HSE gives RhAsSe (P2$_1$3) (under 20 GPa pressure) a theoretical band gap of 1.74 eV.
PET-OMAD-S (machine-learned potential) predicts that InSc$_2$Li (Cmcm) has an energy of formation of -0.26 eV per atom.
r²SCAN gives NiIr$_2$Si$_6$ (P$\bar{3}$m1) a volume of 14.5 Å³ per atom.
SOGGA11 gives Y$_2$Se$_3$ (Fddd) a volume of 30.1 Å³ per atom.
r²SCAN predicts that Cd$_6$SeTe$_5$ (Pmm2) has a lowest optical phonon at the zone centre (negative if imaginary) of 25.96 cm⁻¹, a mean lattice thermal conductivity at 300 K of 4.220 W/(m K) and a mean lattice thermal conductivity at 300 K with a single isotope of each element of 4.268 W/(m K).
r²SCAN gives Y2Pd2PBiO2 (P4mm) a volume of 18.6 Å³ per atom.
r²SCAN predicts that LiLa$_5$S$_8$ (I$\bar{4}$) (remark: without LO-TO splitting) has a top optical phonon of 289 cm⁻¹.
r²SCAN gives Al$_7$P$_2$As$_3$Sb$_2$ (R3m) a lowest optical phonon at the zone centre (negative if imaginary) of 38.58 cm⁻¹.